DFT results

With r²SCAN, we obtain for hexagonal Zr6Ni20P13 in P-6 a reflectance at a wavelength of 450 nm of 45 %, a reflectance at a wavelength of 550 nm of 46 %, a reflectance at a wavelength of 633 nm of 50 % and a reflectance at a wavelength of 650 nm of 50 %.
With r²SCAN, we obtain for NaCu2U2S6 in P-1 an absolute value of the spin moment μ_S at the U site (SOC included) of 1.46 μB and a total spin magnetization with SOC of 2.79 μB per formula unit.
Calculations on orthorhombic Ni2CoV2O8 in Cmce with r2SCAN+U yield an elastic stiffness constant C44 of 62.6 GPa, an elastic stiffness constant C55 of 72.6 GPa and an elastic stiffness constant C66 of 64.3 GPa.
With r2SCAN+rVV10, we obtain for tetragonal Cs4AlSbCl12 in P4/mmm a distance to the convex hull of 0.0 meV atom⁻¹, a cohesion energy of 3.28 eV per atom, a density ρ of 3.47 g/cm³ and a formation energy per atom including spin-orbit coupling of -1.871 eV per atom.